Computed values

PBEsol run on dicobalt silicide (Pnma), oxygen atoms inserted at random interstitial positions, concentration of 12.0 per 100 lattice sites, magnetic moments initialized parallel finished: ρ_calc = 7.38 g/cm^3, volume change relative to the perfect crystal with the same number of lattice sites (uncertainty at least 0.5 percentage points) = 10.7 %
r2SCAN run on glassy Ga2O3, Ga atom (bonded to 5 O; 3.02 Å from the defect) at an O vacancy holding two H (charge 0; as two H on metals; the missing O was bonded to 3 Ga; nearest metals Ga at 1.6 Å, Ga at 2.0 Å, Ga at 2.1 Å, Ga at 3.0 Å and Ga at 3.6 Å) (remark: such values missed their lab check; a learned potential made the glass) finished: ⁷¹Ga NMR quadrupolar coupling parameter C_Q = 20.9 MHz, η (EFG) = 0.33
r2SCAN run on polar orthorhombic (Pca21) ZrO2 with Zn on 3.12% of the cation sites and compensating vacancies on 1.56% of the O sites, (111) thin film, in-plane biaxial strain +2%, one Zr31ZnO63 quasirandom supercell, homogeneous ferroelectric switching along the Pbcm path in which O²⁻ penetrates the cation planes (remark: the same calculation in r2SCAN+rVV10 missed its lab check; real films switch at far lower fields) finished: ideal coercive field from the steepest point of the switching energy profile, forward = 15.0 MV/cm, intrinsic switching field from the maximum slope of the energy path, backward = 14.3 MV/cm
HSE06 on r²SCAN geometries run on amorphous In-Ga-Zn oxide (In:Ga:Zn = 2:3:1), Ga atom (bonded to 4 O; 2.55 Å from the defect) at interstitial H (charge -1; as a hydroxyl; nearest metals Zn at 2.3 Å, Zn at 2.4 Å, Ga at 2.5 Å, Ga at 2.6 Å and Zn at 2.7 Å) (remark: such values missed their lab check; a learned potential made the glass; metals trap two of the electrons, and in HSE06 such forms are almost never as stable as charge +1; the sign means little, as η is near 1) finished: ⁷¹Ga NMR quadrupolar coupling parameter C_Q = 22.2 MHz
r2SCAN run on amorphous In-Ga-Zn oxide (In:Ga:Zn = 3:1:1), In atom (bonded to 5 O; 3.93 Å from the defect) at an O vacancy (charge 0; the missing O was bonded to 1 In and 2 Ga; nearest metals In at 1.4 Å, Ga at 1.8 Å, Ga at 2.3 Å, In at 3.5 Å and In at 3.5 Å) (remark: not checked against measurements; a learned potential made the glass; it may ionize in a larger cell; with the core hole its sign may differ) finished: initial-state indium 1s core-electron binding energy minus its mean value in the film without defects = -0.43 eV, initial-state ΔBE(In 1s) vs. the same atom without the defect = -0.05 eV
r²SCAN+rVV10 run on a single Zr adatom at a close-packed step of Al(100) (remark: the adatom is metastable, as it's lower once it enters or rearranges the surface) finished: first-neighbor distance to Al at the foot of the step = 2.67 Å, Hirshfeld spin moment, absolute value, at the step's foot = 0.00 μB
rev-vdW-DF2 run on bare Ni(111) substrate, ordered monolayer of the carboxylic acid C7HF5O2 (R-COOH → RCOO* + ½ H2, R = pentafluorophenyl), surface density 3.85 molecules per nm², 2 in each cell (remark: this kind of calculation missed its lab check; such tilts were far too large) finished: average cant angle of the tails, measured from the surface normal = 13.5 °
rev-vdW-DF2 run on α-cristobalite SiO2(101) with 4.9 single silanols per nm², band of the O-H stretch of hydrogen-bonded OH bonded to Hf and Si (one mode per cell) at the reacting site before the step O-HfBr3* + H → O-HfBr2* + HBr (earlier: HfBr4 binds at O-H and loses Br as HBr), 1.6 nm² cell finished: mean length of the bonds involved in the stretch = 0.991 Å
r²SCAN on HSE06 geometries run on bixbyite In2O3 (Ia-3), Al on In's site next to Mo on In's site, charge +2, spin 1/2, on the In site with 6 O at a mean 2.18 Å and the In site with 6 O at a mean 2.19 Å, about C1 symmetry, nucleus: In with 6 O at 2.11 to 2.27 Å, 3.34 Å from the atom with the most spin (remark: the isotropic part lacks core polarization) finished: ¹¹⁵In isotropic hyperfine constant = 302 MHz, axial component of the ¹¹⁵In hyperfine tensor, (A∥ − a_iso)/2 = 4.58 MHz
HSE06 run on m-zirconium oxide, nearest-neighbor Ga_Zr–La_Zr pair, charge -1, spin 1/2, about C1 symmetry, nucleus: O with 3 Zr at 2.06 to 2.14 Å, 2.71 Å from the atom with the most spin (remark: this charge is never the stable one) finished: net p-electron spin within the atom's projector augmented-wave sphere = 0.016 electrons
r²SCAN+rVV10 run on β-Si3N4(10-10) with 4.5 NH2 and 4.5 NH per nm², after replacing 3.0 NH2 per nm² by Br, reaction NH2(surface) + HBr(g) → Br(surface) + NH3(g), 1.32 nm² cell (remark: not checked against measurements) finished: avg. reaction energy, zero to current coverage = -0.06 eV, interval-averaged reaction energy (coverage from 1.5/nm² to the current coverage) = 0.04 eV
optB86b-vdW on r²SCAN geometries run on IrO2 (P42/mnm), interstitial Na (remark: not checked against measurements) finished: E_sol(Na) vs. bulk Na = 1.26 eV
PBEsol on r²SCAN geometries run on TiN(111)–amorphous HfO2–TiN(111) junction with O added at an areal density of 5.2 nm⁻², model's 12 O atoms bonded to three Ti and two Hf in the amorphous HfO2 in a stack (remark: atoms' shifts narrowly missed their lab check; one small model of the interface; the stack has a lower, rebuilt form; the shift's zero is unsure by a few tenths of an eV) finished: average initial-state O 1s core-level shift relative to the mean line in amorphous HfO2 3 to 5.5 Å from the metal = 0.43 eV, lowest O 1s binding energy shift in the initial-state approximation, relative to the average binding energy in amorphous HfO2 at 3–5.5 Å from the metal = 0.01 eV, highest O 1s binding energy shift in the initial-state approximation, relative to the average binding energy in amorphous HfO2 at 3–5.5 Å from the metal = 0.73 eV
optB88-vdW//rev-vdW-DF2 run on reaction Al(C2H5)2(Cp)* → Al(C2H5)(Cp)* + C2H5* on Al-terminated RuAl(100) (remark: the same calculation in rev-vdW-DF2 missed its lab check; an adsorbate's ring lies on the surface, and has nearly left its metal) finished: activation energy from the adsorbed reactant = 0.83 eV
HISS run on near-interface V_O–S defect in the a-Al2O3/β-Ga2O3(-201) stack, at a depth of 1.1 Å in amorphous Al2O3 from interface 1 (remark: one site in one model; a metastable level in HSE06; includes a wider rearrangement of the stack; the same calculation in HSE06 missed its lab check) finished: E(+3/+2) − EV(β-Ga2O3) = 1.53 eV, E(+2/+1) − EV(β-Ga2O3) = 3.27 eV
ωB97X-D3(BJ) run on reaction of MoH3Cl2 with H2 to form MoH4Cl and HCl in the gas phase finished: entropy of reaction at 298 K and 1 bar = 24.5 J/(mol K), zero-point energy difference (products minus reactants) = 4.7 kJ/mol
PW6B95-D3(BJ)//ωB97X-D3(BJ) run on reactant-side complex (gas-phase ligand exchange, GaH2(C2H5) + AlH3 → GaH3 + AlH2(C2H5)), in the singlet electronic state (remark: not checked against measurements) finished: ΔH_298 with respect to the isolated reactants = -132.5 kJ/mol
rev-vdW-DF2//r²SCAN+rVV10 run on initially bare Mo(211), after adsorbing 12.4 N per nm², removal of one surface atom as Mo(g), 0.97 nm² cell (remark: not checked against measurements; a rebuilt layer, which a real surface needn't reach; an upper bound; its electronic state is in doubt; r2SCAN+rVV10's magnetism here may be an artefact) finished: removal energy of the most easily removed site found, with surface species providing any ligands = 8.07 eV
r2SCAN run on dititanium nitride (P42/mnm), Sb_Ti finished: Sb site moment, m(Sb) = 0 μB, V_rel = 7.2 Å3, minimum Sb-N distance = 2.22 Å
harmonic transition-state theory on r²SCAN+rVV10//rev-vdW-DF2 run on surface reaction HfNF3* + H* ⟶ HfNF2* + HF* on the Hf/N-terminated HfN(100) slab (remark: the same calculation in rev-vdW-DF2 missed its lab check on barriers; a much lower path may exist; the saddle is mainly another motion than the bond's breaking; a reactant or product has no intact minimum) finished: lg(kf/s⁻¹) at 200 °C, site-normalised, unit coverages = -26.9, lg(kf/s⁻¹) at 300 °C, site-normalised, unit coverages = -19.7, lg(kf/s⁻¹) at 400 °C, site-normalised, unit coverages = -14.6
PBEsol ΔSCF on r²SCAN+rVV10 geometries run on clean (10-10) surface of wurtzite ZnO, surface O atom (bonded to 4 Zn; 0.2 Å below the adsorbate-free surface's top heavy atom) beside the adsorbed product of the step Si2Cl6 → SiCl3* + SiCl3* (SiCl3 = trichlorosilyl), 0.75 nm⁻² coverage (remark: its lab check passed, but had no case like this; the product may have lower forms) finished: BE(O 1s) relative to E_vac of the surface prior to adsorption (single-line experimental calibration) = 535.08 eV, O 1s core-level shift with respect to the substrate line = -0.53 eV
rev-vdW-DF2//r²SCAN+rVV10 run on F-covered Si(111) at 15.6 F atoms/nm², starting from the clean (2×2) reconstruction with adatoms and rest atoms, reaction 1/2 F2(g) → F(surface), A = 1.53 nm² per surface cell (remark: r2SCAN+rVV10 missed its lab check on metals; a rebuilt layer, which a real surface needn't reach) finished: avg. reaction energy, zero to current coverage = -4.21 eV, interval-averaged reaction energy (coverage from 11.7/nm² to the current coverage) = -3.55 eV
transition-state theory with Eckart tunneling on PBE0-D3(BJ)//ωB97X-D3(BJ) run on gas-phase ligand exchange Al(CH3CH(CH3)O)(CH3)2 + SiCl(CH3)3 → Al(CH3)2Cl + Si(CH3)3(OCH(CH3)2) (remark: not checked against measurements; overstated, as the saddle lies below the reactants) finished: log10 k_HPL at 100 °C (k in cm³/molecule/s) = -15.8, log10 k_HPL at 200 °C (k in cm³/molecule/s) = -16.1, log10 k_HPL at 300 °C (k in cm³/molecule/s) = -16.2, log10 k_HPL at 400 °C (k in cm³/molecule/s) = -16.2
RPBE + harmonic transition-state theory on rescaled r²SCAN geometries and vibrations run on nickel disilicide (Fm-3m), diffusion of interstitial F (remark: not checked against measurements; most of the impurity would be trapped at vacancies, so a measured diffusivity would be lower) finished: base-10 logarithm of the diffusivity D (m²/s) at 100 °C = -18.1, base-10 logarithm of the diffusivity D (m²/s) at 400 °C = -12.8, base-10 logarithm of the diffusivity D (m²/s) at 800 °C = -10.3, activation energy for diffusion from the Arrhenius slope at 400 °C = 0.88 eV, log₁₀ of the diffusivity prefactor in m²/s at 400 °C = -6.2
TASK run on nitrogen vacancy (V_N) close to the interface between amorphous Al2O3 and amorphous Si3N4, a-Si3N4 side, 4.1 Å from interface 2, site with 2 Si nearest neighbors (remark: one site in one model; the same calculation in HSE06 missed its lab check) finished: Et − Ev (+1/0), a-Si3N4 = 2.04 eV, Et − Ev (0/-1), a-Si3N4 = 2.69 eV
BEEF-vdW on rev-vdW-DF2 geometries run on bare rutile TiO2(110), ordered monolayer of the carboxylic acid C7H6O2 (R-COOH → RCOO* + H*, R = phenyl, H* on a surface anion) (remark: this kind of calculation missed its lab check; sensitive to the slab's thickness; at one density or more, not every molecule is bonded to the surface; at one density or more, protons moved, so the layer isn't quite the equation's product) finished: packing density with the lowest energy per molecule among 2.61, 3.49 and 5.23 = 2.61 molecules/nm²
HSE06 run on HfSiO4 (I41/amd), B on Si's site next to interstitial H, charge -1, spin 1/2, about C1 symmetry, nucleus: H with 1 O at 0.97 Å, part of the defect, 2.1 Å from the atom with the most spin (remark: this charge is never the stable one) finished: weakest principal component of the ¹H hyperfine interaction = -1.98 MHz, ¹H principal hyperfine coupling constant (intermediate in magnitude) = -2.96 MHz, largest-magnitude principal value of the ¹H hyperfine tensor = 4.89 MHz
r²SCAN with semicore states run on amorphous indium-gallium oxide (1:5 In:Ga), In atom (bonded to 6 O at 2.12 to 2.25 Å), pristine structure from quench run 6 (remark: such values missed their lab check, which had only other elements; a learned potential made the glass) finished: ¹¹⁵In quadrupolar coupling constant C_Q = -122 MHz
DD-r²SCAN run on 4H-carborundum, nearest-neighbor P_C–v_C pair, kk configuration on C sites, total magnetic moment 0 μ_B for q = +3 and 1 μ_B for q = +2 (remark: the pair isn't bound at some charges; such barriers missed their lab check, and real ones can be far lower) finished: activation barrier for capture of an electron at charge +3, Marcus model = 1.62 eV, ΔEb for hole capture, q = +2 (classical, from potential energy curves along the configuration coordinate) = 0.08 eV, Marcus activation energy for hole capture by the defect in charge state +2 = 0.07 eV
RPBE run on bulk diffusion of In in fcc Rh (remark: the same calculation in r2SCAN missed its lab check) finished: migration barrier of the In_Rh–V_Rh complex = 1.74 eV
binary-encounter-Bethe (BEB) theory on G0W0 levels//ωB97X-D3(BJ) run on gaseous GaH2I, name: dihydridoiodogallium (remark: not checked against measurements) finished: Maxwell-averaged electron ionisation rate coefficient ⟨σv⟩ at Te = 2 eV = 4.6e-16 m³/s, Maxwell-averaged electron ionisation rate coefficient ⟨σv⟩ at Te = 3 eV = 3.4e-15 m³/s, Maxwell-averaged electron ionisation rate coefficient ⟨σv⟩ at Te = 5 eV = 1.9e-14 m³/s, Maxwell-averaged electron ionisation rate coefficient ⟨σv⟩ at Te = 10 eV = 8.4e-14 m³/s
HSE06 on r²SCAN geometries run on amorphous indium-gallium oxide (1:2 In:Ga), In atom (neighbours O at 2.05, 2.09, 2.11 and 2.11 Å; nearest metal Ga at 3.18 Å; 4.82 Å from the defect) at an O vacancy holding one H (charge 0; as H on metal; the missing O was bonded to 1 In and 2 Ga; nearest metals Ga at 1.8 Å, In at 2.2 Å, Ga at 2.3 Å, Ga at 3.3 Å and Ga at 3.7 Å) (remark: not checked against measurements; a learned potential made the glass; this method's Ga and In couplings were 30 to 70% too small in two measured radicals; the isotropic part lacks core polarization; this form is never the stable one in HSE06) finished: isotropic hyperfine constant A_iso of ¹¹⁵In = 122 MHz, smallest-magnitude principal value of the ¹¹⁵In hyperfine tensor = 107 MHz, principal ¹¹⁵In hyperfine coupling constant of intermediate magnitude = 109 MHz, A_max(¹¹⁵In) (hyperfine principal value of largest magnitude) = 150 MHz